Calculated properties

amorphous Ga2O3, Ga atom (neighbours O at 1.89, 1.90, 2.00, 2.01 and 2.06 Å; nearest metal Ga at 2.96 Å; 2.02 Å from the defect) at an O vacancy (charge +1; the missing O was bonded to 3 Ga; nearest metals Ga at 1.7 Å, Ga at 1.9 Å, Ga at 2.0 Å, Ga at 3.1 Å and Ga at 3.4 Å) / HSE06 on r2SCAN geometries (remark: not checked against measurements; a learned potential made the glass; this method's Ga and In couplings were 30 to 70% too small in two measured radicals; the isotropic part lacks core polarization; this form is never the stable one in HSE06) / isotropic ⁶⁹Ga hyperfine coupling 124 MHz / principal ⁶⁹Ga hyperfine value (smallest in size) 116 MHz / principal ⁶⁹Ga hyperfine value (middle in size) 117 MHz / principal ⁶⁹Ga hyperfine value (largest in size) 140 MHz